{"formula": "Al3P2As", "sg": "C222", "xc": "PBE+D3(BJ)", "calculated widest gap near the Fermi level [eV]": 1.420, "calculated gap between filled and empty levels [eV]": 1.420}
{"formula": "LiGaSiO4", "sg": "C2/m", "case": "neutral H interstitial, relative to the pure elements, supercell of 28 atoms", "xc": "WC", "remark": "doubtful: it includes the strain energy of another functional's geometry", "formation energy [eV]": 2.35}
{"formula": "ordered Cd0.5Zn0.5Te", "sg": "P3m1", "case": "In substituting for Cd (site 1 of 2), 1 in every 8 substituted", "xc": "DFT (PBEsol)", "substitution energy [eV]": 0.95}
{"formula": "TiIrSi2(100)", "sg": "Pmn2_1", "case": "5.9 Å thick", "xc": "r2SCAN meta-GGA", "density of states within about 0.2 eV of the Fermi level [states/eV per atom]": 0.556}
{"formula": "ordered Sn0.5Si0.5O2", "sg": "Pc", "xc": "DFT (PBEsol)", "mean distance from Sn to its 4 nearest neighbours [Å]": 2.011}
{"formula": "TaSn3Se8", "case": "Sb substituting for Sn (site 1 of 2) in a sheet, 1 in every 6 substituted", "xc": "r²SCAN+rVV10", "work function [eV]": 5.62}
{"formula": "Au5CuSn6", "sg": "P-3m1", "case": "neutral vacant Sn site (site 1 of 3), supercell of 36 atoms", "xc": "r2SCAN meta-GGA", "mean outward shift of the defect site's first shell of neighbours [Å]": -0.014, "largest shift of a host atom [Å]": 0.096}
{"formula": "Heusler NbRu2Al(110)", "case": "8.7 Å thick", "xc": "DFT (PBE)", "surface energy [J/m²]": 2.52}